Simulation summary

Crystal & Space group & System & Theory & Result \\
\hline
GeSi5C6 & P3m1 & interstitial H (H(i)) & r²SCAN+rVV10, against HSE06's band edges & donor ionization energy 1.12 eV; energy of the defect's acceptor level (E_VBM = 0) 1.49 eV; ionization energy of the deepest defect level, measured from the nearer band edge 1.12 eV \\
chalcopyrite zinc silicon arsenide & I-42d & interstitial H (H(i)) & r²SCAN, against HSE06's band edges & donor ionization energy 0.95 eV; energy of the defect's acceptor level (E_VBM = 0) 0.81 eV; ionization energy of the deepest defect level, measured from the nearer band edge 0.81 eV; E_f(H_i⁺, EF = E_VBM) 1.17 eV \\